InSnTe2 in R-3m / r²SCAN / Allen-Dynes logarithmic average frequency ω_ln calculated with the r2SCAN functional 7.5 meV / intrinsic London penetration depth calculated with r²SCAN 60 nm / clean-limit coherence length (r2SCAN) 100 nm / spread of SC gap Δ(k) over the FS, r2SCAN 15 % / λ⟨ω²⟩ (r2SCAN) 71 meV²